Simulation summary

| formula | space group | case | method | result |
|---|---|---|---|---|
| cubic MnCrNb2 | Fm-3m, no. 225 | ε_[001] = -1%, uniaxial | GGA-PBEsol | atomic volume 14 Å3/atom |
| HfIrCu | Cmcm | -1.5% biaxial strain in the (010) plane | HSE | average DOS within approximately ±0.2 eV of the Fermi level 0.437 states/eV per atom; energy difference ΔE with respect to the unstrained lattice 6.217 meV per atom; average of the two in-plane principal stresses (tension taken as positive) -4.256 GPa |
| rhombohedral Hg3AgMg2 | R-3m, no. 166 | - | GGA-PBEsol | bulk elastic modulus 64 GPa |
| SrZrSeO6 | P312 | - | r²SCAN | calculated E_g^dir 2.675 eV |
| In3GaP3As | Cm | -2.4% biaxial strain in the (001) plane | HSE | cell length a 13.36 Å; b-axis length 4.029 Å; c 7.285 Å; mass density 4.985 g/cm³; mean distance to the closest neighbouring atom 2.457 Å; smallest first-neighbour distance of indium 2.510 Å |
| YScIn2N4 | P2/m | - | mBJ | calculated band gap 2.7 eV |
| rhombohedral PbSrNa2Cl6 | R3, no. 146 | applied [11-20]–[1-100] shear of +1.12% | DD-RSH-CAM+SOC | calculated band gap 6.4 eV |
| rhombohedral Sr2SCl2 | R-3m, no. 166 | - | rVV10 | lowest optical phonon frequency at Γ (imaginary shown as negative) 69.81 cm⁻¹ |